r2SCAN+SOC run on TaTi3Mo4 (Pmmm, orthorhombic) finished: theoretical band-gap energy = 0.0 eV
optB88-vdW run on YPd2AgGa2 (P-3m1) finished: theoretical band-gap energy = 0.0 eV
PBEsol run on cubic diamond (carbon), -1.5% (110) biaxial strain finished: theoretical band-gap energy = 3.8 eV [experimental value: unstrained C (diamond, Fd-3m): band gap = 5.5 eV (300 K)]
HSE06 run on CuGaO2 (I-42d) (remark: doubtful) finished: theoretical band-gap energy = 0.4 eV [experimental value: CuGaO2 (phase not stated): optical gap = 3.6 eV (direct absorption edge, at F and L points)]
HSE06 run on ordered Ca2Mg0.5Zn0.5O3 (C2/m, monoclinic) finished: theoretical band-gap energy = 5.3 eV
r2SCAN0 run on Hf2ZrS6 (Cm, monoclinic), +2% strain applied along the [100] axis finished: theoretical band-gap energy = 2.7 eV
PBEsol run on ordered Ga2.5Al0.5P2Bi (Pmm2, orthorhombic) finished: theoretical band-gap energy = 0.0 eV
LDA run on CdPt3O6 (Cmmm) finished: theoretical band-gap energy = 0.2 eV
LDA run on YPdAs (Pnma) finished: theoretical band-gap energy = 0.0 eV
HSE06 run on Ga2Al2PSb3 (P3m1) finished: theoretical band-gap energy = 0.5 eV
WC run on Ti3AlC (Pm-3m, cubic), +2.4% (001) biaxial strain finished: theoretical band-gap energy = 0.0 eV
HISS run on Y2In2AlN5 (R-3m, rhombohedral), under +4.5% shear between [0001] and [11-20] finished: theoretical band-gap energy = 3.0 eV
PBEsol run on Sr2PtNi3 (R-3m), on the lattice of Sr2PtPd3 finished: theoretical band-gap energy = 0.0 eV
rVV10 run on As2SSe2 (R-3m, rhombohedral) finished: theoretical band-gap energy = 0.3 eV [experimental value: As2SSe2 (amorphous): optical gap = 1.62 eV (298 K, photon energy where absorption coefficient is about 8 cm-1, optical transmission)]
HSE06 run on Lu4N3 (I4/mmm, tetragonal) finished: theoretical band-gap energy = 0.0 eV
HSEsol run on ordered Ga0.6Al0.4As0.2Sb0.8 (Imm2, orthorhombic), -1.5% strain applied along the [010] axis finished: theoretical band-gap energy = 0.9 eV
r2SCAN run on ordered Sn0.5Ge0.25Si0.25 (Pmm2, orthorhombic), -0.75% strain applied along the [010] axis finished: theoretical band-gap energy = 0.0 eV
HSE06 run on CdSb2 (I4122, tetragonal), -1.5% (110) biaxial strain finished: theoretical band-gap energy = 0.5 eV
PBEsol run on tetragonal rutile tin dioxide, -1% (100) biaxial strain finished: theoretical band-gap energy = 1.0 eV [experimental value: SnO2 (P42/mnm): band gap = 3.5 eV (n-type electrode)]
HSE06 run on Ag2LiSbTe4 (I-42m, tetragonal) finished: theoretical band-gap energy = 0.8 eV
HSE06 run on SnSi2Ge3 (I-4m2, tetragonal), -1% strain applied along the [001] axis finished: theoretical band-gap energy = 0.7 eV
HSE06 run on Pd7Zn (Fm-3m, cubic) finished: theoretical band-gap energy = 0.0 eV
HISS run on Al4N3P (Pm, monoclinic), +3% (001) biaxial strain finished: theoretical band-gap energy = 2.2 eV
HSE06 run on Mg3PtPd2 (P4/mmm, tetragonal) finished: theoretical band-gap energy = 0.0 eV